Simulation summary

Q: What does LDA give for polar orthorhombic (Pca21) Hf0.5Zr0.5O2 with Sc on 9.38% of the cation sites and V on 9.38% of the cation sites (stress-free, one quasi-random Hf13Zr13Sc3V3O64 cell, uniform polarization reversal through the tetragonal structure) (remark: the same calculation in r2SCAN+rVV10 missed its lab check; real films switch at far lower fields)?
A: The intrinsic E_c from the steepest slope of the path (forward) is 21.4 MV/cm and the E_c (intrinsic, max. path slope, backward) is 27.0 MV/cm.

Task: estimate the PBEsol result for polar orthorhombic (Pca21) ZrO2 with Lu on 6.25% of the cation sites and compensating vacancies on 1.56% of the O sites ((001) film at -2% biaxial strain, one quasi-random Zr30Lu2O63 cell, uniform polarization reversal with oxygen crossing the cation planes, through Pbcm) (remark: the same calculation in r2SCAN+rVV10 missed its lab check; real films switch at far lower fields).
Answer: intrinsic E_c from the steepest slope of the path (forward) 17.8 MV/cm and E_c (intrinsic, max. path slope, backward) 17.5 MV/cm

Task: estimate the r2SCAN result for polar orthorhombic Hf0.5Zr0.5O2 (space group 29) with cation-site Ca at 6.25% and compensating O vacancies on 3.12% of the O sublattice (ε = +2% (biaxial), (001) film, Hf15Zr15Ca2O62 SQS supercell, uniform P reversal, oxygen moving across the cation planes via a Pbcm structure) (remark: the same calculation in r2SCAN+rVV10 missed its lab check; real films switch at far lower fields).
Answer: intrinsic E_c from the steepest slope of the path (forward) 18.2 MV/cm and E_c (intrinsic, max. path slope, backward) 18.2 MV/cm

Task: estimate the r²SCAN+rVV10 result for wurtzite AlN with Ca on 8.33% of the cation sites and Hf on 8.33% of the cation sites ((0001) film at +2% biaxial strain, one quasi-random Al40Ca4Hf4N48 cell, uniform polarization reversal through the layered hexagonal structure) (remark: this method missed its lab check; real films switch at far lower fields).
Answer: intrinsic E_c from the steepest slope of the path (forward) 23.4 MV/cm and E_c (intrinsic, max. path slope, backward) 22.5 MV/cm

Task: estimate the LDA result for polar orthorhombic (Pca21) Hf0.25Zr0.75O2 with Mg on 3.12% of the cation sites and compensating vacancies on 1.56% of the O sites (stress-free, one quasi-random Zr24Hf7MgO63 cell, uniform polarization reversal with oxygen crossing the cation planes, through Pbcm) (remark: the same calculation in r2SCAN+rVV10 missed its lab check; real films switch at far lower fields).
Answer: intrinsic E_c from the steepest slope of the path (forward) 15.0 MV/cm and E_c (intrinsic, max. path slope, backward) 15.1 MV/cm

Task: estimate the r²SCAN+rVV10 result for N-doped Pca2₁ ZrO2 with N substituting on 3.12% of the anion sublattice and compensating O vacancies on 1.56% of O sites (Zr32O61N2 supercell of a (001) film at 0% biaxial strain, uniform switching path through the tetragonal structure) (remark: this method missed its lab check; real films switch at far lower fields).
Answer: intrinsic E_c from the steepest slope of the path (forward) 9.2 MV/cm and E_c (intrinsic, max. path slope, backward) 6.5 MV/cm

Task: estimate the r²SCAN+rVV10 result for polar orthorhombic (Pca21) Hf0.5Zr0.5O2 with Sr on 6.25% of the cation sites and Ta on 12.5% of the cation sites (stress-free, one quasi-random Hf13Zr13Ta4Sr2O64 cell, uniform polarization reversal with the polar and spacer layers swapping roles) (remark: this method missed its lab check; another path to the same state is lower; real films switch at far lower fields).
Answer: intrinsic E_c from the steepest slope of the path (forward) 10.1 MV/cm and E_c (intrinsic, max. path slope, backward) 9.0 MV/cm

Task: estimate the PBEsol result for Hf0.5Zr0.5O2 in space group Pca2₁ (No. 29) ((011) layer under equibiaxial strain of +3%, one Hf16Zr16O64 special quasi-random cell, domain-wall-free switching with interchange of spacer and polar sublayers) (remark: the same calculation in r2SCAN+rVV10 missed its lab check; real films switch at far lower fields).
Answer: intrinsic E_c from the steepest slope of the path (forward) 8.8 MV/cm and E_c (intrinsic, max. path slope, backward) 8.6 MV/cm

Q: What does r2SCAN give for wurtzite GaN with Mg on 6.25% of the cation sites and Mo on 2.08% of the cation sites (stress-free, one quasi-random Ga44Mg3MoN48 cell, uniform polarization reversal through the layered hexagonal structure) (remark: the same calculation in r2SCAN+rVV10 missed its lab check; real films switch at far lower fields)?
A: The intrinsic E_c from the steepest slope of the path (forward) is 35.6 MV/cm and the E_c (intrinsic, max. path slope, backward) is 36.4 MV/cm.

Task: estimate the PBEsol result for HfO2 (orthorhombic, Pca21, polar) with 3.12% of the anions replaced by S (polar–spacer layer exchange pathway, uniform ferroelectric switching in a Hf32O62S2 supercell at zero stress) (remark: the same calculation in r2SCAN+rVV10 missed its lab check; real films switch at far lower fields).
Answer: intrinsic E_c from the steepest slope of the path (forward) 15.9 MV/cm and E_c (intrinsic, max. path slope, backward) 15.0 MV/cm

Task: estimate the r²SCAN+rVV10 result for HfO2:(Sc,V) in the polar Pca2₁ phase, on 6.25% and 6.25% of cation sites respectively (no applied stress, one quasirandom Hf28Sc2V2O64 supercell, single-domain homogeneous reversal by way of the T phase (P4_2/nmc)) (remark: this method missed its lab check; the tetragonal structure is distorted; real films switch at far lower fields).
Answer: intrinsic E_c from the steepest slope of the path (forward) 11.5 MV/cm and E_c (intrinsic, max. path slope, backward) 11.6 MV/cm

Task: estimate the LDA result for Pca2₁ HfO2 with 3.12% La on cation sites and 1.56% H on anion sites (stress-free boundary conditions, one quasirandom Hf31LaO63H simulation cell, whole-cell polarization switching that swaps polar and spacer layers) (remark: the same calculation in r2SCAN+rVV10 missed its lab check; another path to the same state is lower; real films switch at far lower fields).
Answer: intrinsic E_c from the steepest slope of the path (forward) 21.4 MV/cm and E_c (intrinsic, max. path slope, backward) 19.5 MV/cm